Computed values

Within LDA, Sr<sub>2</sub>RhZn in No. 11 is found to have a calculated bandgap energy of 0.0 eV.